{"compound": "low-cristobalite SiO₂(101) (single-silanol coverage: 4.9 nm⁻²)", "system": "gain peak (mostly the symmetric C-H stretch of CH3 bonded to N) in the infrared difference spectrum (after less before, reacting groups only, field normal to the surface, 20 cm-1 line width) of the step Al-O-H* + Hf(NMe2)4 → Al-O-Hf(NMe2)3* + HNMe2 (earlier: AlMe3 monomer binds at O-H and loses Me as CH4, then H2O replaces the grafted group's Me with OH, releasing CH4 (twice)), 1.6 nm² per periodic cell", "method": "r2SCAN+rVV10", "remark": "such values missed their lab check in r2SCAN+rVV10; the product may have lower forms", "harmonic wavenumber [cm-1]": 2939}
{"compound": "Ru(0001), with a quarter layer of O in hcp hollows (2×2)", "system": "gain peak (mostly the symmetric C-H stretch of CH3 bonded to Al) in the infrared difference spectrum (after less before, reacting groups only, field normal to the surface, 20 cm-1 line width) of the step AlMe3 → AlMe2* + Me*, 1.0 nm² cell", "method": "r2SCAN+rVV10", "remark": "such values missed their lab check in r2SCAN+rVV10; the product may have lower forms", "harmonic wavenumber [cm-1]": 3000}
{"compound": "amorphous InGaZnO₄ with 6.9 OH/nm²", "system": "band of the Ga-O stretch of OH bonded to Ga (the lower in wavenumber of 2 such; one mode per cell) at the reacting site before the step O-H* + O-ZnEt* → (O)2Zn* + C2H6 (earlier: ZnEt2 binds at O-H and loses Et as C2H6), 1.2 nm² per periodic cell", "method": "rev-vdW-DF2", "remark": "such values missed their lab check in r2SCAN+rVV10; one small patch, and a learned potential made the glass", "harmonic wavenumber [cm-1]": 587}
{"compound": "indium(III) phosphide (InP)", "system": "In-site Mg neighboring In-site Si, charge 0, Cs symmetry, local vibrational mode: the 3rd highest of 12 found about its light atoms", "method": "DFT-r2SCAN", "remark": "further local modes may be missing", "harmonic wavenumber [cm-1]": 404, "harmonic wavenumber (64-site cell, one k-point) [cm-1]": 403, "harmonic wavenumber (³⁰Si in place of ²⁸Si at the defect's Si) [cm-1]": 396}